Crystal  Space group  System  Method  Remark  Result
HfO2  Pca21  La on Hf's site next to a vacancy of O, charge 0, spin 1/2, on the O site with 3 Hf at a mean 2.10 Å, about C1 symmetry  DD-PBE0 on HSE06 geometries  the electron may be partly the host's own  total spin-up minus spin-down population of the Hf atoms 0.47 electrons; total spin-up minus spin-down population of the La atoms 0.20 electrons; total spin-up minus spin-down population of the O atoms 0.33 electrons
aluminum nitride (AlN)  -  aluminum self-interstitial, total magnetic moment 1 μB for q = +2 and 0 μB for q = +1  r2SCAN  one charge is never the lowest (negative U); such barriers missed their lab check, and real ones can be far lower  classical barrier for electron capture at charge state +2 (configuration-coordinate diagram) 0.23 eV; activation barrier for capture of an electron at charge +2, Marcus model 0.08 eV; classical hole-capture energy barrier from the crossing of the configuration-coordinate curves, initial charge +1 1.19 eV; activation barrier for capture of a hole at charge +1, Marcus model 0.66 eV
single silicon vacancy near the boundary between SiO₂ and (110) Si₀.₇₅Ge₀.₂₅ epitaxially strained to Si  -  2.9 angstroms inside the Si₀.₇₅Ge₀.₂₅ from interface 1, at a site with 2 Ge and 2 Si bonds  HSE06  one site in one model; a metastable level; the carrier is trapped on other atoms nearby; this method missed its lab check; includes rebonding  ET,vert(-1→-2) − EV(Si₀.₇₅Ge₀.₂₅) 1.37 eV; E(q = -2, geometry of q = -1) − E(q = -2, relaxed geometry) 0.67 eV; ET,vert(-2→-1) − EV(Si₀.₇₅Ge₀.₂₅) 0.46 eV; E(q = -1, geometry of q = -2) − E(q = -1, relaxed geometry) 0.24 eV; ΔQ = (Σ mi ΔR_i²)^½ between charge states -1 and -2 12.2 amu^½ Å
diamond(100)-(2×1), with one H on each dimer atom  -  etch step (*C)2(*CH)CH + HF(g) → (*C)(*CH)CHF + *CH (HF breaking the C-C back bond), 1.01 nm² cell  RPBE//r2SCAN+rVV10  r2SCAN+rVV10 missed its lab check on barriers  activation energy from the adsorbed state 4.51 eV; TS energy relative to isolated reactants 4.57 eV; energy barrier for the reverse reaction 0.70 eV; overall Ea (max. rise from any state to a later state) 4.57 eV
cubic boron nitride  -  boron-on-nitrogen antisite, charge +3, spin 1/2, about C1 symmetry, nucleus: B with 2 N at 1.58 to 1.70 Å and 3 B at 1.67 to 1.87 Å, part of the defect and with the most spin  r2SCAN on HSE06 geometries  this charge is never the stable one  nuclear quadrupole coupling constant of ¹¹B 2.22 MHz; net unpaired spin inside the atomic Voronoi polyhedron 0.316 electrons
beta-gallium oxide  C2/m  substitutional lithium on the gallium site adjacent to an oxygen vacancy, spin-1/2 center with net charge -1 and roughly C1 symmetry, on the oxygen site surrounded by 3 Ga at 1.91 Å on average and the gallium site surrounded by 6 O at 2.00 Å on average  DD-PBE0 on HSE06 geometries  this charge is never the stable one  total spin-up minus spin-down population of the Ga atoms 0.62 electrons; total spin-up minus spin-down population of the Li atoms 0.03 electrons; total spin-up minus spin-down population of the O atoms 0.35 electrons
ZrO₂:(Y,Cl) in the polar Pca2₁ phase, 6.25% cation-site Y and 3.12% anion-site Cl  -  stress-free, single Zr₃₀Y₂O₆₂Cl₂ special quasirandom structure, collective polarization reversal through the Pbcm intermediate with oxygen crossing the cation planes  PBEsol  not checked against measurements  ferroelectric switching energy barrier 110.0 meV per formula unit; energy of the switched state referenced to the as-built state, dopants staying on the same sites 1.5 meV per formula unit; ½ΔP on switching, c-axis component 62.1 μC/cm²
gaseous WOBr2  -  name: dibromooxotungsten  binary-encounter-Bethe (BEB) theory on G0W0 levels//ωB97X-D3(BJ)  not checked against measurements; a ground state's spin is unsure  total cross section for ionization by electron impact at 10 eV 0.123 Å²; total cross section for ionization by electron impact at 12 eV 0.620 Å²; total cross section for ionization by electron impact at 15 eV 2.87 Å²; total cross section for ionization by electron impact at 20 eV 6.56 Å²; total cross section for ionization by electron impact at 30 eV 11.0 Å²; total cross section for ionization by electron impact at 50 eV 14.2 Å²
Si₀.₅Ge₀.₅(100) with Si–OH and Ge–H on every dimer, alternating sides along the dimer row  -  C atom (in C5H13AlO; bonded to 3 H and C; one of 2 alike) of reacted AlMe2(OiPr) (turned into C5H14AlO2 (with OH from the slab, on Si)), areal coverage of 0.82 per square nanometer  r2SCAN ΔSCF on r2SCAN+rVV10 geometries  its lab check passed, but had no case like this; one random arrangement of the alloy; other products may be lower  BE(C 1s) relative to E_vac of the surface prior to adsorption (single-line experimental calibration) 288.97 eV
non-crystalline In-Ga oxide of metal composition In:Ga = 1:2  -  O atom (bonded to 2 In and 1 Ga; to 1 In and 2 Ga without the defect; 2.57 Å from the defect) at an O vacancy holding one H (charge -1; as H on metal; the missing O was bonded to 3 Ga; nearest metals Ga at 1.9 Å, Ga at 2.2 Å, Ga at 2.5 Å, Ga at 2.5 Å and Ga at 2.9 Å)  HSE06 on r2SCAN geometries  such values missed their lab check; a learned potential made the glass; metals trap two of the electrons, and in HSE06 such forms are almost never as stable as charge +1; includes a lasting rearrangement of the glass; the sign means little, as η is near 1  C_Q(¹⁷O) 3.54 MHz
aqueous Si-O bond rupture in the Si(OH)₃-OSi(NH₂)₃ cluster model of Si oxynitride with HF and H₃O⁺ as co-reactants  -  associative route in 1 M pre-associated etchant with 3 extra explicit solvent waters  LC-ωPBE-D3(BJ)/SMD//B3LYP-D4  this method missed its lab check  Gibbs free energy of the reactant complex relative to the separated reactants at 25 °C -37.8 kJ/mol; G_rel of the 1st TS (forming Si–F bond, 25 °C, zero at separated reactants) -3.4 kJ/mol; free energy ΔG of the reaction intermediate referenced to infinitely separated reactants (adduct, 25 °C) -36.8 kJ/mol; free energy of the second transition state (Si–O bond breaking and hydrogen transfer) with respect to the isolated reactants at 25 °C -8.8 kJ/mol; ΔG of the product complex vs. separated reactants (25 °C) -40.3 kJ/mol
tantalum nitride (TaN)  P6̄2m  zirconium diffusing by the vacancy mechanism, on the Ta sublattice, in a pair with one Ta vacancy  RPBE on r2SCAN geometries  not checked against measurements; activation energies built on it missed their lab check  migration barrier within the (001) plane 3.42 eV; upper bound on the migration barrier for three-dimensional diffusion 3.70 eV; maximum saddle-point energy of the dopant-moving jumps, with the lowest dopant–vacancy pair as zero 2.63 eV